compound & case & method & remark & result \\
\hline
aqueous H2O2 etch step on an oxidized Ti nitride surface (cluster Ti(OH)3-NHTi(OH)3, Ti-N bond broken, O-O bond kept) & 3 added explicit waters, c(etchant) = 1 mol/L, via initial addition of the new group to the metal & ωB97M-V/C-PCM//B3LYP-D4 & this method missed its lab check; in ωB97M-V/SMD it lies below a neighboring minimum, so is no barrier from that side; includes the metal's uptake of water; the metal may hold too few waters; forms with a further bridge, which can be much lower, were left out & Gibbs free energy of TS3 (Ti–O bond formation with H transfer) relative to the separated reactants at 25 °C -43.3 kJ mol⁻¹ \\
the aqueous cleavage of the Si-Si bond of SiH2-SiH2 in the ring SiH2(SiH2)3 (a cluster model of amorphous silicon) by F⁻ & 3 further explicit waters, etchant at 1 mol/L, associative path & PBE0-D3(BJ)/SMD//B3LYP-D4 & this method missed its lab check; no saddle was found, so a constrained structure stands in for it & G(TS3, Si-O forming) − G(separated reactants) at 25 °C 47.0 kJ mol⁻¹ \\
acidic Si–O hydrolysis (cluster: Si(OH)F2-OSiH3, model for: SiO2, etchant: aq. H3O⁺) & 3 additional explicit water molecules, 1 M etchant, associative mechanism & PBE0-D3(BJ)/SMD//B3LYP-D4 & this method missed its lab check; in ωB97M-V/SMD it lies below a neighboring minimum, so is no barrier from that side; probably too high, as the hydronium must stay beside the bond & free energy of the third activated complex (H transfer) relative to the sum of the individual reactant free energies at 25 °C 69.4 kJ mol⁻¹ \\
SiF-Si bond cleavage on model Si(100) (under the dimer of a Si9 cage, H caps, etchant: HF2⁻, solvent: water) & 3 additional explicit water molecules, 1 M etchant, associative mechanism & r²SCAN-D4/SMD//B3LYP-D4 & this method missed its lab check; no saddle was found, so a constrained structure stands in for it & Gibbs free energy of TS3 (Si–F bond formation with H transfer) relative to the separated reactants at 25 °C 70.0 kJ mol⁻¹ \\
the aqueous cleavage of the Si-O bond of Si(OH)2-O in the ring Si(OH)2O(Si(OH)2O)3 (a cluster model of SiO2) by HF2⁻ & 3 further explicit waters, etchant at 1 mol/L, associative path & r²SCAN-D4/SMD//B3LYP-D4 & this method missed its lab check; in ωB97M-V/SMD it lies below a neighboring minimum, so is no barrier from that side & free energy of the third activated complex (H transfer) relative to the sum of the individual reactant free energies at 25 °C -2.0 kJ mol⁻¹; Gibbs free energy of the fourth transition state (Si-O bond cleavage) relative to the separated reactants at 25 °C -0.7 kJ mol⁻¹ \\
breaking of the Si-N bond in a cluster model of SiCN, Si(CH3)(NH2)2-NHSiH3, on reaction with F⁻ in the aqueous phase & 3 additional explicit water molecules, 1 M etchant, associative mechanism & LC-ωPBE-D3(BJ)/SMD//B3LYP-D4 & this method missed its lab check; in ωB97M-V/SMD it lies below a neighboring minimum, so is no barrier from that side & Gibbs energy ΔG of the Si–N bond-breaking transition state TS3 at 25 °C referenced to infinitely separated reactants 82.1 kJ mol⁻¹ \\
HF-assisted Si-O hydrolysis step in aqueous etching of SiO2 (modeled by the Si(OSiH3)(OH)2-OSiH3 cluster) & 3 additional explicit water molecules, 1 M etchant, associative mechanism & ωB97M-V/SMD//B3LYP-D4 & this method missed its lab check; in ωB97M-V/SMD it lies below a neighboring minimum, so is no barrier from that side & Gibbs energy ΔG of the Si–O bond-breaking transition state TS3 at 25 °C referenced to infinitely separated reactants 84.3 kJ mol⁻¹ \\
the aqueous cleavage of the Ge-O bond of Ge(OH)2F-OGe(OH)3 (a cluster model of GeO2) by HF with H3O⁺ & 3 further explicit waters, etchant at 1 mol/L, its parts already together, associative path & ωB97M-V/SMD//B3LYP-D4 & this method missed its lab check; no saddle was found, so a constrained structure stands in for it & Gibbs energy ΔG of the Ge–O bond-breaking transition state TS3 at 25 °C referenced to infinitely separated reactants 24.3 kJ mol⁻¹ \\
Si–N bond cleavage by aqueous HF2⁻ in the silicon nitride cluster model Si(NHSiH3)2(NH2)-NHSiH3 & 3 additional explicit water molecules, 1 M etchant, associative mechanism & r²SCAN-D4/SMD//B3LYP-D4 & this method missed its lab check; in ωB97M-V/SMD it lies below a neighboring minimum, so is no barrier from that side & free energy of the third activated complex (H transfer) relative to the sum of the individual reactant free energies at 25 °C 25.0 kJ mol⁻¹ \\
aqueous cleavage of the Si-Si bond of SiH(OH)-SiH2 in the ring SiH(OH)(SiH2)3 (a cluster model of amorphous silicon) by HF & 3 additional explicit water molecules, 1 M etchant, associative mechanism & ωB97M-V/C-PCM//B3LYP-D4 & this method missed its lab check; in ωB97M-V/SMD it lies below a neighboring minimum, so is no barrier from that side & free energy of the third activated complex (H transfer) relative to the sum of the individual reactant free energies at 25 °C 18.2 kJ mol⁻¹ \\
breaking of the Si-C bond in a cluster model of SiC or SiCO, Si(OH)3-CH(SiH3)2, through acid hydrolysis with H3O⁺ in water & dissociative route in 1 M etchant with 3 extra explicit solvent waters & ωB97M-V/SMD//B3LYP-D4 & this method missed its lab check; no saddle was found, so a constrained structure stands in for it; probably too high, as the hydronium must stay beside the bond & G(TS3, Si-O forming) − G(separated reactants) at 25 °C 136.9 kJ mol⁻¹ \\
splitting of Ga(OH)2(H2O)-NHGa(OH)2(H2O) (model cluster for GaN) at its Ga–N bond by aqueous HF with two etchant molecules taking part & microsolvated by 3 additional H2O, c(preassociated etchant) = 1 mol/L, entering ligand first adds to the metal center & LC-ωPBE-D3(BJ)/SMD//B3LYP-D4 & this method missed its lab check; no saddle was found, so a constrained structure stands in for it; includes the metal's uptake of water; the metal may hold too few waters; forms with a further bridge, which can be much lower, were left out & Gibbs energy ΔG at 25 °C of transition state 3 (gallium–nitrogen bond cleavage accompanied by hydrogen transfer) referenced to infinitely separated reactants 15.4 kJ mol⁻¹ \\
SiON wet-etch step in which OH⁻ cleaves the Si-N bond of the model cluster Si(OSiH3)2(OH)-NHSiH3 in water & 3 additional explicit water molecules, 1 M etchant, associative mechanism & LC-ωPBE-D3(BJ)/SMD//B3LYP-D4 & this method missed its lab check; in ωB97M-V/SMD it lies below a neighboring minimum, so is no barrier from that side & Gibbs energy ΔG at 25 °C of transition state 3 (silicon–nitrogen bond cleavage accompanied by hydrogen transfer) referenced to infinitely separated reactants 28.9 kJ mol⁻¹ \\
the aqueous cleavage of the Si-N bond of Si(NH2)2(OH)-NHSiH3 (a cluster model of silicon nitride) by NH3 & 3 further explicit waters, etchant at 1 mol/L, associative path & LC-ωPBE-D3(BJ)/SMD//B3LYP-D4 & this method missed its lab check; in ωB97M-V/SMD it lies below a neighboring minimum, so is no barrier from that side & free energy of the third activated complex (H transfer) relative to the sum of the individual reactant free energies at 25 °C 79.6 kJ mol⁻¹ \\
the aqueous oxidation of the Ga-P bond of Ga(OH)2(H2O)-PH2 (a cluster model of GaP) by Cl2 & 3 further explicit waters, etchant at 1 mol/L, multistep oxidation & ωB97M-V/SMD//B3LYP-D4 & this method missed its lab check; in ωB97M-V/SMD it lies below a neighboring minimum, so is no barrier from that side; the vibrations don't confirm a saddle; includes the metal's uptake of water; the metal may hold too few waters & Gibbs energy of the third transition state relative to the separated reactants (Ga-Cl forms and P-Cl breaks, 25 °C) -223.0 kJ/mol \\
F⁻-induced scission of the Al–O bond of Al(OH)2(H2O)-OSi(OH)3 (a model cluster for Al silicate) in water & 3 added explicit waters, c(etchant) = 1 mol/L, via initial addition of the new group to the metal & ωB97M-V/SMD//B3LYP-D4 & this method missed its lab check; in ωB97M-V/SMD it lies below a neighboring minimum, so is no barrier from that side; includes the metal's uptake of water; the metal may hold too few waters; forms with a further bridge, which can be much lower, were left out & Gibbs energy ΔG of the Al–O bond-breaking transition state TS3 at 25 °C referenced to infinitely separated reactants -11.7 kJ mol⁻¹ \\
the aqueous cleavage of the Si-N bond of Si(NH2)2(OH)-NHSiH3 (a cluster model of silicon nitride) by acetic acid & 3 further explicit waters, etchant at 1 mol/L, associative path & ωB97M-V/C-PCM//B3LYP-D4 & this method missed its lab check; in ωB97M-V/SMD it lies below a neighboring minimum, so is no barrier from that side & free energy of the third activated complex (H transfer) relative to the sum of the individual reactant free energies at 25 °C 0.5 kJ mol⁻¹ \\
H3PO4-induced splitting of WO2(OH)-OWO2OH (WO3 model cluster) at its W–O bond under aqueous conditions & 3 added explicit waters, c(etchant) = 1 mol/L, via initial addition of the new group to the metal & ωB97M-V/C-PCM//B3LYP-D4 & this method missed its lab check; no saddle was found, so a constrained structure stands in for it; in ωB97M-V/SMD it lies below a neighboring minimum, so is no barrier from that side; includes the metal's uptake of water; the metal may hold too few waters; forms with a further bridge, which can be much lower, were left out & Gibbs energy ΔG of the W–O bond-breaking transition state TS3 at 25 °C referenced to infinitely separated reactants -9.9 kJ mol⁻¹ \\
the aqueous cleavage of the Ge-O bond of GeF3-OSiH3 (a cluster model of SiGe's oxide) by HF & 3 further explicit waters, etchant at 1 mol/L, associative path & ωB97M-V/C-PCM//B3LYP-D4 & this method missed its lab check; in ωB97M-V/SMD it lies below a neighboring minimum, so is no barrier from that side & free energy of the third activated complex (H transfer) relative to the sum of the individual reactant free energies at 25 °C -43.0 kJ mol⁻¹; TS4 Gibbs energy ΔG referenced to the separate reactants at 25 °C (transfer of hydrogen) -30.4 kJ mol⁻¹ \\
wet-etch step in which aqueous HF2⁻ with NH4⁺ cleaves the Ge-Ge bond of GeH2(GeH3)-GeH3 (cluster model of Ge) & 3 extra explicit H2O, [preassociated etchant] = 1 M, direct route, no adduct & ωB97M-V/SMD//B3LYP-D4 & this method missed its lab check; in ωB97M-V/SMD it lies below a neighboring minimum, so is no barrier from that side & free energy of the third activated complex (H transfer) relative to the sum of the individual reactant free energies at 25 °C 148.8 kJ mol⁻¹ \\
the aqueous cleavage of the Si-Sn bond of SiF3-SnH3 (a cluster model of SiGeSn) by HF & 3 further explicit waters, etchant at 1 mol/L, associative path & LC-ωPBE-D3(BJ)/SMD//B3LYP-D4 & this method missed its lab check; no saddle was found, so a constrained structure stands in for it & Gibbs free energy of TS3 (Si–O bond formation with H transfer) relative to the separated reactants at 25 °C 72.2 kJ mol⁻¹ \\
aqueous cleavage of the Si-O bond of Si(CH=CH2)(OH)2-OSiH3 (a cluster model of a low-k film or a silane's monolayer) by HF with H3O⁺ & with 3 extra water molecules treated explicitly, 1 mol L⁻¹ preassembled etchant, via an associative pathway & ωB97M-V/C-PCM//B3LYP-D4 & this method missed its lab check; in ωB97M-V/SMD it lies below a neighboring minimum, so is no barrier from that side & Gibbs energy ΔG of the Si–O bond-breaking transition state TS3 at 25 °C referenced to infinitely separated reactants 33.4 kJ mol⁻¹ \\
aqueous cleavage of the Si-O bond of Si(OH)2(O⁻)-OSiH3 (a cluster model of SiO2 in an alkali) by HF with H3O⁺ & with 3 extra water molecules treated explicitly, 1 mol L⁻¹ preassembled etchant, via an associative pathway & ωB97M-V/SMD//B3LYP-D4 & this method missed its lab check; in ωB97M-V/SMD it lies below a neighboring minimum, so is no barrier from that side & Gibbs energy ΔG of the Si–O bond-breaking transition state TS3 at 25 °C referenced to infinitely separated reactants -60.3 kJ mol⁻¹ \\
aqueous cleavage of the Si-O bond of Si(OH)2F-OSiH3 (a cluster model of SiO2) by water (helped by acetic acid) & 3 additional explicit water molecules, 1 M etchant, associative mechanism & ωB97M-V/SMD//B3LYP-D4 & this method missed its lab check; in ωB97M-V/SMD it lies below a neighboring minimum, so is no barrier from that side & free energy of the third activated complex (H transfer) relative to the sum of the individual reactant free energies at 25 °C 50.2 kJ mol⁻¹ \\
hydrolytic scission of the Si–Si bond of the silicon model cluster Si(OH)3-SiH3 in water with assistance from ethylenediamine (EDA) & 3 additional explicit water molecules, 1 M etchant, associative mechanism & ωB97M-V/SMD//B3LYP-D4 & this method missed its lab check; a structure keeps a stray imaginary mode & free energy of the third activated complex (H transfer) relative to the sum of the individual reactant free energies at 25 °C 8.9 kJ mol⁻¹ \\
aqueous hydrolysis of the silicon model compound Si(SiH3)2(OH)-SiH3 at the Si-Si bond & model with 6 extra explicit waters, reacting associatively in pure water & ωB97M-V/SMD//B3LYP-D4 & this method missed its lab check; in ωB97M-V/SMD it lies below a neighboring minimum, so is no barrier from that side & free energy of the third activated complex (H transfer) relative to the sum of the individual reactant free energies at 25 °C 84.2 kJ mol⁻¹ \\
aqueous cleavage of the Si-N bond of Si(OSi(OH)3)(OH)2-NHSiH3 (a cluster model of nitride with silica on it) by OH⁻ & 3 additional explicit water molecules, 1 M etchant, associative mechanism & PBE0-D3(BJ)/SMD//B3LYP-D4 & this method missed its lab check; in ωB97M-V/SMD it lies below a neighboring minimum, so is no barrier from that side & Gibbs energy ΔG of the Si–N bond-breaking transition state TS3 at 25 °C referenced to infinitely separated reactants 4.0 kJ mol⁻¹ \\
Si-Si bond cleavage in Si(OH)2F-SiH3 (a cluster model of silicon) by F⁻ in aqueous solution & 3 additional explicit water molecules, 1 M etchant, associative mechanism & PBE0-D3(BJ)/SMD//B3LYP-D4 & this method missed its lab check; in ωB97M-V/SMD it lies below a neighboring minimum, so is no barrier from that side & free energy of the third activated complex (H transfer) relative to the sum of the individual reactant free energies at 25 °C 24.9 kJ mol⁻¹ \\
the aqueous cleavage of the Si-N bond of Si(OH)3-NHSiH3 (a cluster model of silicon nitride) by F⁻ with NH4⁺ & 3 further explicit waters, etchant at 1 mol/L, its parts already together, associative path & ωB97M-V/SMD//B3LYP-D4 & this method missed its lab check; in ωB97M-V/SMD it lies below a neighboring minimum, so is no barrier from that side & Gibbs energy ΔG at 25 °C of transition state 3 (silicon–nitrogen bond cleavage accompanied by hydrogen transfer) referenced to infinitely separated reactants 14.2 kJ mol⁻¹ \\
combined attack of H3PO4 and H3O⁺ on a Si(OSiH3)(OH)2-OSiH3 cluster representing SiO2 with Si–O bond rupture in aqueous medium & with 3 extra water molecules treated explicitly, 1 mol L⁻¹ preassembled etchant, via an associative pathway & PBE0-D3(BJ)/SMD//B3LYP-D4 & this method missed its lab check; in ωB97M-V/SMD it lies below a neighboring minimum, so is no barrier from that side & Gibbs energy ΔG of the Si–O bond-breaking transition state TS3 at 25 °C referenced to infinitely separated reactants 63.5 kJ mol⁻¹ \\
Ga-As bond oxidation in an aqueous medium with Br2 as the oxidizing agent (GaAs represented by a GaCl2(H2O)-AsH2 cluster) & multistep oxidation in 1 M etchant with 3 extra explicit solvent waters & LC-ωPBE-D3(BJ)/SMD//B3LYP-D4 & this method missed its lab check; no saddle was found, so a constrained structure stands in for it; includes the metal's uptake of water; the metal may hold too few waters & Gibbs free energy of TS3 (As–Br bond formation with H transfer) relative to the separated reactants at 25 °C -97.7 kJ mol⁻¹ \\
aqueous cleavage of the Si-H bond of Si(AsH2)(SiH3)(OH)-H (a cluster model of silicon with arsenic) by OH⁻ & 3 additional explicit water molecules, 1 M etchant, associative mechanism & ωB97M-V/C-PCM//B3LYP-D4 & this method missed its lab check; in ωB97M-V/SMD it lies below a neighboring minimum, so is no barrier from that side & free energy of the third activated complex (H transfer) relative to the sum of the individual reactant free energies at 25 °C 12.1 kJ mol⁻¹ \\